According to r²SCAN, a substitutional sulfur atom in alpha-Ge (at the measured lattice, charge 0, atom: Ge with 3 Ge at 2.47 Å, 2.1 Å from the defect) has a net Bader charge on Ge in the ground state of 0.01 e and a shift in the QTAIM atomic charge of Ge from its value in the defect-free crystal of 0.01 e.